Simulation summary

crystal, symmetry, theory, long-wavelength refractive index, ε∞, real part of the complex refractive index at 589 nm, birefringence Δn at long wavelengths, Δn at 589 nm, V-number
C6H8AgBrN2, P2_1/c, r2SCAN+rVV10 shifted to the HSE06 gap, 1.81, 3.27, 1.85, 0.163, 0.182, 25